DFT results

Within HSE06 hybrid DFT, Hg_{Hf} in monoclinic hafnium oxide (P2_1/c) (net spin 1 μB at charge -3 and 0 μB at charge -4, in a metastable form at charge -3) (remark: one charge is never the lowest (negative U); it has rearranged away from the named sites; the host also self-traps holes; such values missed their lab check) is found to have an emission width at 0 K (hole capture at charge -4) of 0.45 eV. Vac_{Al} in α-alumina (net spin 1 μB at charge -2 and 0 μB at charge -3) was studied in HISS (remark: such values missed their lab check), where its emission width at 0 K (electron capture at charge -2) equals 0.84 eV. B on Si's site next to a vacancy of O in α-quartz SiO2 (P3221) (net spin 0 μB at charge +1 and 1 μB at charge 0, in a metastable form at charge +1) was studied in DD-r²SCAN (remark: such values missed their lab check), where its emission width at 0 K (hole capture at charge 0) equals 0.77 eV. Co_{Si} in silicon (Si) (net spin 2 μB at charge -1 and 3 μB at charge -2) was studied in HSE06 hybrid DFT (remark: such values missed their lab check), where its emission width at 0 K (hole capture at charge -2) equals 0.11 eV. Within DD-r²SCAN, a Vac_{C}-Vac_{C} pair in 4H-silicon carbide (on the hexagonal site of C and the quasi-cubic site of C, net spin 0 μB at charge +2 and 1 μB at charge +1) (remark: such values missed their lab check) is found to have an emission width at 0 K (electron capture at charge +2) of 0.40 eV and an emission width at 0 K (hole capture at charge +1) of 0.39 eV. Ag_{Ga} in monoclinic gallium oxide (on the Ga site with 6 O neighbours at a mean 2.00 Å, net spin 0 μB at charge +2 and 1 μB at charge +1) was studied in HSE06 hybrid DFT (remark: such values missed their lab check), where its emission width at 0 K (electron capture at charge +2) equals 0.50 eV. Within DD-r²SCAN, N_{Al} in aluminum nitride (AlN) (net spin 0 μB at charge 0 and 1 μB at charge -1, in a metastable form at charge 0) (remark: a lower electronic state was found; such values missed their lab check) is found to have an emission width at 0 K (electron capture at charge 0) of 0.60 eV and an emission width at 0 K (hole capture at charge -1) of 0.57 eV. Within r2SCAN meta-GGA, P_{Ga} in gallium arsenide (GaAs) (net spin 0 μB at charge +2 and 1 μB at charge +1) (remark: such values missed their lab check) is found to have an emission width at 0 K (electron capture at charge +2) of 0.13 eV and an emission width at 0 K (hole capture at charge +1) of 0.14 eV. Re_{Zr} in baddeleyite (zirconia) (net spin 0 μB at charge -3 and 1 μB at charge -4, in a metastable form at charge -3) was studied in HSE06 hybrid DFT (remark: one charge is never the lowest (negative U); a lower electronic state was found; the host also self-traps holes; such values missed their lab check), where its emission width at 0 K (hole capture at charge -4) equals 0.49 eV. Vac_{O} in A-lanthanum oxide (on the O site with 4 La neighbours at a mean 2.39 Å, net spin 0 μB at charge +2 and 1 μB at charge +1, in a metastable form at charge +1) was studied in r2SCAN meta-GGA (remark: the host also self-traps holes; such values missed their lab check), where its emission width at 0 K (hole capture at charge +1) equals 0.43 eV. Interstitial N in wurtzite GaN (P63mc) (net spin 2 μB at charge +1 and 1 μB at charge 0) was studied in HSE06 hybrid DFT (remark: such values missed their lab check), where its emission width at 0 K (hole capture at charge 0) equals 0.49 eV. Within HSE06 hybrid DFT, interstitial Fe in beta-Si3N4 (P63/m) (net spin 3 μB at charge +1 and 2 μB at charge 0) (remark: such values missed their lab check) is found to have an emission width at 0 K (hole capture at charge 0) of 0.54 eV. Within HSE06 hybrid DFT, Ga_{i} in IGZO (InGaZnO4) (P2/m) (with its cations ordered, net spin 1 μB at charge +2 and 0 μB at charge +1, in a metastable form at charge +2) (remark: one charge is never the lowest (negative U); the same atoms are lower as another defect; such values missed their lab check) is found to have an emission width at 0 K (hole capture at charge +1) of 0.52 eV. Se on Si's site in zinc-blende SiGe (F-43m) (an ordered alloy, net spin 0 μB at charge +2 and 1 μB at charge +1) was studied in r2SCAN meta-GGA (remark: such values missed their lab check), where its emission width at 0 K (electron capture at charge +2) equals 0.07 eV and its emission width at 0 K (hole capture at charge +1) equals 0.07 eV.